First-principles data

Q: What does MACE-MPA-0 (machine-learned potential) give for FeCo3 (No. 12)?
A: The lowest optical phonon at the zone centre (negative if imaginary) is 98.78 cm⁻¹.

Task: estimate the MACE-MPA-0 (machine-learned potential) result for MoSiC2 (No. 156).
Answer: lowest optical phonon at the zone centre (negative if imaginary) -72.53 cm⁻¹

Q: What does PBE give for FeAg (P4/mmm)?
A: The lowest optical phonon at the zone centre (negative if imaginary) is 141.4 cm⁻¹.

Q: What does BKS (force field) give for SiO2 (No. 33) (-0.8% uniaxial deformation along [001]) (remark: doubtful: it relaxed to a cell whose proportions differ from the given one's by over 8%)?
A: The lowest optical phonon at the zone centre (negative if imaginary) is -54.44 cm⁻¹.

Q: What does PBEsol give for AcN (No. 186) (ε_biax = -0.75% in the (0001) plane)?
A: The lowest optical phonon at the zone centre (negative if imaginary) is 58.10 cm⁻¹.

Q: What does PBE give for TaCo3 (Pm-3m) (on the lattice of TaRu3)?
A: The lowest optical phonon at the zone centre (negative if imaginary) is 95.71 cm⁻¹.

Q: What does PET-OMat-S (machine-learned potential) give for BiIn2Br (No. 44) (remark: doubtful: it relaxed to a cell whose proportions differ from the given one's by over 8%)?
A: The lowest optical phonon at the zone centre (negative if imaginary) is 15.20 cm⁻¹.

Task: estimate the MACE-MPA-0 (machine-learned potential) result for FeTiSc2O6 (No. 38).
Answer: lowest optical phonon at the zone centre (negative if imaginary) 85.45 cm⁻¹

Task: estimate the SevenNet-0 (machine-learned potential) result for AgNiAsCl (R3m) (remark: doubtful: it relaxed to a cell whose proportions differ from the given one's by over 8%).
Answer: lowest optical phonon at the zone centre (negative if imaginary) 16.49 cm⁻¹

Q: What does r2SCAN give for GeSi7 (Pm) (+2.4% uniaxial strain along [001])?
A: The lowest optical phonon at the zone centre (negative if imaginary) is 91.92 cm⁻¹.

Task: estimate the r2SCAN result for Hg2SSe (No. 156).
Answer: lowest optical phonon at the zone centre (negative if imaginary) 19.16 cm⁻¹

Task: estimate the PBE result for RuMoN2 (P-3m1).
Answer: lowest optical phonon at the zone centre (negative if imaginary) -116.3 cm⁻¹

Task: estimate the PET-MAD-S 1.6 (machine-learned potential) result for ZnPbSe2 (No. 156) (remark: doubtful: it relaxed to a cell whose proportions differ from the given one's by over 8%).
Answer: lowest optical phonon at the zone centre (negative if imaginary) -29.59 cm⁻¹

Task: estimate the PET-OMat-S (machine-learned potential) result for TiSrO2Se (No. 25) (pressure: 5 GPa).
Answer: lowest optical phonon at the zone centre (negative if imaginary) -115.3 cm⁻¹

Task: estimate the MACE-MPA-0 (machine-learned potential) result for ZrMg4SiO8 (No. 12).
Answer: lowest optical phonon at the zone centre (negative if imaginary) 108.1 cm⁻¹

Q: What does PET-OMat-S (machine-learned potential) give for Hf2TiSi6 (No. 21)?
A: The lowest optical phonon at the zone centre (negative if imaginary) is 87.47 cm⁻¹.